With PBE, we obtain for CoPtB2 (P21/m, #11) a density of 12.10 g/cc, a mean nearest-neighbour (NN) spacing of 2.026 Å, an a of 4.127 Å, a b-axis lattice constant of 3.196 Å, a lattice parameter c of 5.784 Å and a conventional-cell β of 97.15 degrees.